Computed values

According to DFT (r2SCAN), the (100) surface of YCo2Ge2 [P4/nmm] (8.0 Å film) has a specific surface energy of 1.6 J/m².